Within PBEsol, Y4Si3GeO14 (P21) is found to have a mean electron mass of 0.59 m_e. Within MACE-MPA-0 (machine-learned potential), NbCo4Al5 (P4/mmm) (remark: without LO-TO splitting) is found to have a top optical phonon of 374 cm-1. Within HISS, the (010) surface of MgCd4Se2Te3 (Cm) (6.7 Å film) is found to have a theoretical band gap of 2.75 eV. Within TM, the neutral Rb self-interstitial in Rb2Ag2SeTe (P-6m2, No. 187) (24-site supercell) is found to have a theoretical gap between filled and empty levels of 0.000 eV. Cd substituting for Hg in Hg2NiTeO6 (R-3) (1 in 8) was studied in N12-SX (remark: not the ground state), where its theoretical widest gap near the Fermi level equals 1.891 eV, its theoretical gap between filled and empty levels equals 1.891 eV, its net spin moment of the cell equals 8 μB and its largest spin moment on one atom equals 1.738 μB. Within LDA, PtAg (0001) (P-3m1, No. 164) (9.5 Å slab) is found to have a density of states within about 0.2 eV of the Fermi level of 0.873 states/eV per atom. Within r2SCAN, Sb at the Se position in GdCuOSe (P4/nmm, No. 129) (on 1 of 8 sublattice sites) (remark: doubtful) is found to have a net spin moment of the cell of 56.33 μB and a largest spin moment on one atom of 6.914 μB. CaMn2I6 (C2/m, No. 12) was studied in BEEF-vdW, where its net spin moment of the cell equals 30 μB and its largest spin moment on one atom equals 4.397 μB.